Simulation summary

r²SCAN gives a complex of an oxygen atom occupying an arsenic lattice site and a tin atom occupying a gallium lattice site in zincblende GaAs (charge 0, atom: As with 3 Ga at 2.43 to 2.44 Å and 1 Sn at 2.67 Å, 2.7 Å from the defect) a Bader charge of As (ground state) of -0.70 e and a change in the Bader charge of As (from the perfect crystal) of -0.03 e.